Calculated properties

Formula & System & Theory & Remark & Result \\
\hline
the aqueous cleavage of the Ge-O bond of Ge(GeH3)2(OH)-OGeH3 (a cluster model of germanium's native oxide) by HCl & 3 further explicit waters, etchant at 1 mol/L, its parts already together, associative path & r²SCAN-D4/SMD//B3LYP-D4 & this method missed its lab check; in ωB97M-V/SMD it lies below a neighboring minimum, so is no barrier from that side & Gibbs energy at 25 °C of the second transition state, where the germanium–oxygen bond breaks, referenced to infinitely separated reactants 12.8 kJ/mol \\
HF attack with H3O⁺ on the Ge-Ge bond of GeH(GeH3)2-GeH3 in aqueous solution (germanium cluster model) & explicit solvation +3 H2O, 1 M etchant, components pre-bound, dissociative mechanism & LC-ωPBE-D3(BJ)/SMD//B3LYP-D4 & this method missed its lab check; no saddle was found, so a constrained structure stands in for it & relative Gibbs energy of TS2 (Ge-F formation and H transfer, 25 °C, separated reactants = 0) 134.4 kJ/mol \\
NH3-assisted hydrolysis of the Si–H bond of the silicon cluster model Si(SiH3)2(OH)-H in aqueous solution & associative pathway, 3 additional explicit waters, etchant concentration 1 mol/L & DLPNO-CCSD(T)/CBS//B3LYP-D4 plus ωB97M-V/SMD solvation & this method missed its lab check; no saddle was found, so a constrained structure stands in for it & Gibbs energy at 25 °C of the second transition state, where the silicon–hydrogen bond breaks, referenced to infinitely separated reactants 88.6 kJ/mol \\
the aqueous cleavage of the Si-O bond of Si(OH)F2-OH by F⁻ & 3 further explicit waters, etchant at 1 mol/L, associative path & r²SCAN-D4/SMD//B3LYP-D4 & this method missed its lab check; in ωB97M-V/SMD it lies below a neighboring minimum, so is no barrier from that side & relative Gibbs energy of TS2 (2 H transfers, 25 °C, separated reactants = 0) 42.6 kJ/mol; Gibbs energy of the third activated complex (breaking of the Si-O bond and transfer of H) minus that of the separated reactants at 25 °C 48.3 kJ/mol \\